Simulation summary

| Formula | Space group | System | Functional | Remark | Result |
|---|---|---|---|---|---|
| Ta2CoAl3 | R-3m | - | N12 | - | electronic density of states near the Fermi level (within about 0.4 eV) 0.738 states/eV per atom |
| Au2Sb(0001) slab | P6_3/mmc | 17.1 Å slab | TM | - | electronic density of states near the Fermi level (within about 0.2 eV) 0.404 states/eV per atom |
| TiFeCoGa | F-43m | (110) surface, 8.1 Å film | LDA | - | theoretical bandgap 0.00 eV |
| ScOsGe | P-62m | silicon atom occupying a germanium lattice site (Si_Ge) (next to 6 Os and 3 Sc), substituted fraction x = 1/9 | MS-PBEl | doubtful: it includes the strain energy of another functional's geometry | substitution energy E_sub -0.96 eV |
| CaRh2GeP(100) slab | I4mm | 8.0 Å slab | r²SCAN | - | surface formation energy 1.41 J/m^2 |
| Fe6AlGe | P4/mmm | zinc atom occupying a germanium lattice site (Zn_Ge), substituted fraction x = 1/4 | r²SCAN | - | length of lattice vector a 3.642 angstrom; c-axis lattice parameter 7.289 angstrom; mean dopant–neighbour distance over the 12 closest atoms 2.571 angstrom; atomic volume change ΔΩ/Ω_0 -0.542 % |
| Ag5Al7 | Pm | - | HISS | - | electronic density of states near the Fermi level (within about 0.4 eV) 0.266 states/eV per atom |
| TiMo2Si2C5 | P3m1 | indium atom occupying a silicon lattice site (In_Si) (site 1 of 2), substituted fraction x = 1/8 | r²SCAN | - | length of lattice vector a 3.205 angstrom; c-axis lattice parameter 13.67 angstrom; mean dopant–neighbour distance over the 4 closest atoms 2.183 angstrom; atomic volume change ΔΩ/Ω_0 2.348 % |
| Pd5Ag2CuAuSn3 | Cm | - | HSE06 | - | electronic density of states near the Fermi level (within about 0.4 eV) 0.294 states/eV per atom |
| Ba3ZrTa2O9 | P4/mmm | neutral vacant oxygen site (Va_O) (site 3 of 4), supercell of 30 atoms | r2SCAN-L | - | electronic density of states near the Fermi level (within about 0.4 eV) 0.298 states/eV per atom |
| InAlO3 | R3 | zinc atom occupying an aluminum lattice site (Zn_Al) (site 2 of 2), substituted fraction x = 1/8 | LDA | - | total spin moment per cell 1 Bohr magnetons; maximum spin magnetic moment on a single atom 0.139 Bohr magnetons |
| La2YLu3O9 | P3m1 | - | PBEsol | - | C13 99.79 GPa; C33 163.8 GPa; C44 77.28 GPa; Poisson's ratio (Voigt–Reuss–Hill average) 0.384 |